Calculated properties

| crystal | system | functional | remark | result |
|---|---|---|---|---|
| amorphous SiO2 with 4.1 OH per nm² | surface O atom (bonded to Si, and to C of the adsorbate; accepting an H bond from O; 0.9 Å below the adsorbate-free surface's top heavy atom) beside reacted HCHO (inserted into a surface Si-O bond), coverage 0.69 per nm² | HSE06 ΔSCF on r2SCAN+rVV10 geometries | its lab check passed, but had no case like this; one small patch, and a learned potential made the glass; the surface is metastable, as it has a lower form; other products may be lower | binding energy E_b of the oxygen 1s level with respect to the vacuum level of the surface without adsorbates (calibrated to one measured line) 538.80 eV; binding energy offset of the oxygen 1s photoemission peak from the substrate's own peak 0.63 eV |
| H-covered Ru(0001) (θ = 1 ML, fcc sites) | O atom (bonded to 3 Ru of the surface; accepting an H bond from O) of reacted O3 (split into H2O2 (with H2 from the slab, on Ru) and O (on Ru)), coverage = 0.99/nm2 | PBEsol ΔSCF on r2SCAN+rVV10 geometries | other products may be lower | O 1s core-electron binding energy (CEBE) from E_F on a scale anchored to one measured line 530.20 eV |